Calculated properties

HfTaMo6 [Amm2] / r2SCAN / Hf 5d partial density of states at the Fermi level per eV per Hf atom: 0.36 / Ta 5d partial density of states at the Fermi level per eV per Ta atom: 0.34 / Mo 4d partial density of states at the Fermi level per eV per Mo atom: 0.45